{"compound": "Ge5Si", "space_group": "Imm2", "method": "DFT-PBE", "cell volume per atom [Å³ per atom]": 23.3}